Computed values

HISS run on Mg4Co (space group C2/c, no. 15), (001) surface plane, 3.9 Å slab (remark: doubtful: it includes the strain energy of another functional's geometry) finished: surface energy = 0.8 J/m2
DFT-HSE06 run on Sc2Ir3Zn (space group P-3m1), (10-10) surface, 11.5 Å film (remark: doubtful: it includes the strain energy of another functional's geometry) finished: surface energy = 2.3 J/m2
r2SCAN+rVV10 run on GaAl4As4Sb (space group I-4m2), (100) surface, 8.2 Å film (remark: doubtful: it includes the strain energy of another functional's geometry) finished: surface energy = 0.9 J/m2
DFT-r2SCAN run on HfTaSi2C4 (space group P3m1, no. 156), (11-20) surface plane, 6.5 Å slab finished: surface energy = 1.8 J/m2
DFT-PBEsol run on FeCo2Al8 (space group Immm, no. 71), (001) surface plane, 10.6 Å slab (remark: not the ground state) finished: surface energy = 1.9 J/m2
DFT-PBEsol run on NbCo (space group Pnma, no. 62), (001) surface plane, 7.5 Å slab finished: surface energy = 2.6 J/m2
PET-MAD-S 1.6 (machine-learned potential) run on CaY2Te3 (space group Immm), (010) surface, 9.2 Å film finished: surface energy = 0.4 J/m2
SevenNet-l3i5 (machine-learned potential) run on TiPdNiAl (space group F-43m, no. 216), (110) surface plane, 12.8 Å slab finished: surface energy = 1.3 J/m2
DFT-PBEsol run on ordered Rb0.5Na0.5HgBr3 (space group R-3, no. 148), (11-20) surface plane, 3.6 Å slab (remark: doubtful: the cells may differ in a second way, such as a distortion that only some of them made, so their differences needn't come from the stated change) finished: surface energy = 0.1 J/m2
HISS+SOC run on LiSbS (space group P2_1/m, no. 11), (010) surface plane, 19.6 Å slab (remark: doubtful: it includes the strain energy of another functional's geometry) finished: surface energy = 0.5 J/m2
r2SCAN+SOC run on BaBF5 (space group Pmn21), (100) surface, 9.9 Å film (remark: doubtful: it includes the strain energy of another functional's geometry) finished: surface energy = 0.4 J/m2
DFT (LDA) run on LaAgPb (space group P6_3mc, no. 186), (11-20) surface plane, 7.3 Å slab (remark: doubtful: it includes the strain energy of another functional's geometry) finished: surface energy = 1.2 J/m2